DFT results

We ran PBEsol (partly with r2SCAN force constants) + T-matrix and Boltzmann transport on Zr on Ga's site in ZnInGaO4 (R3m) (ordered model, charge +1, no free-carrier scattering, 1e20 defects/cm³) (remark: the same calculation in r2SCAN missed its lab check on dopants that give free carriers; the defect's scattering is probably a little low; the real, disordered material conducts heat much less well) and found that its average inverse relaxation time for phonon-defect scattering at 3 THz is 35 ns⁻¹.

We ran r2SCAN + T-matrix and Boltzmann transport on a Pt-for-Zn substitution (PtZn) in B4 zinc(II) oxide (defect charge -1, spin moment 1 μB, off-site Pt configuration, n_def = 1×10²⁰ cm⁻³, scattering by free carriers excluded) (remark: this method missed its lab check on dopants that give free carriers; the defect's scattering is probably a little low; leaves out scattering by the defect's spin or reorientation; the longest shear waves are probably too slow) and found that its average inverse relaxation time for phonon-defect scattering at 0.5 THz is 0.39 ns⁻¹ and its average inverse relaxation time for phonon-defect scattering at 1 THz is 170 ns⁻¹.